| Compound | Space group | Case | Functional | Remark | Enthalpy of formation [eV/atom] | experiment |
|---|---|---|---|---|---|---|
| LaAlOSe2 | P4/nmm | - | MACE-MPA-0 (machine-learned potential) | - | -1.98 | - |
| Sc$_2$AuIn | P4/mmm, no. 123 | - | vdW-DF3-opt1 | - | -0.69 | - |
| Co2RhNi2Al5 | Amm2 | - | DFT-r2SCAN | doubtful: it includes the strain energy of another functional's geometry | -0.68 | - |
| AuPF$_6$ | Fm-3m, no. 225 | - | DFT (LDA) | - | -2.13 | - |
| V$_5$MnOs$_4$ | P4/mmm, no. 123 | - | DFT-r2SCAN | - | -0.28 | - |
| ZrVNbSb | I4/mmm, no. 139 | - | SevenNet-l3i5 (machine-learned potential) | - | -0.03 | - |
| NbW$_2$CrN$_2$ | P4mm, no. 99 | - | RPA@r²SCAN | - | -0.46 | - |
| AuIn$_4$P$_2$ | C2/m, no. 12 | - | SG4 | - | -0.01 | - |
| TiRuCu | I4mm, no. 107 | - | DFT-r2SCAN | - | -0.28 | - |
| Au$_2$CdPbS$_3$Te | Cm, no. 8 | - | DFT-r2SCAN | doubtful: the cell's symmetry or starting geometry may have kept it from a lower structure | -0.18 | - |
| Mg$_4$Rh$_2$PtAu | R-3m, no. 166 | - | MS2 | doubtful: it includes the strain energy of another functional's geometry | -0.61 | - |
| 4H-carborundum | - | initial symmetry P63mc, configuration 2 | DFT-PBEsol | - | -0.27 | formation enthalpy -66.6 kJ/mol (4H) |
| Co$_5$NiTe$_8$ | F-43m, no. 216 | - | DFT-PBEsol | - | -0.22 | - |
| BiPO$_4$ (bismuth(III) phosphate) | I4$_1$/a, no. 88 | - | SCAN | doubtful: it includes the strain energy of another functional's geometry | -2.08 | BiPO4 (monoclinic, P21/c): formation enthalpy -1173 kJ/mol |
| Lu$_4$BiSbS$_4$ | P4/mmm, no. 123 | - | DFT-HSE06 | doubtful: it includes the strain energy of another functional's geometry | -1.31 | - |
| ZrScC$_4$ | P6/mmm, no. 191 | - | DFT-PBEsol | - | 0.47 | - |